Computed values

Task: estimate the r²SCAN+D3(BJ) result for AsOFCl₂ (space group #14) (at 1 GPa).
Answer: V/N 20.7 Å³ per atom

Task: estimate the DFT (PBEsol) result for AgCuHgGeTe4 (space group I-4) (+1.6% uniaxial strain along [110]).
Answer: V/N 29.7 Å³ per atom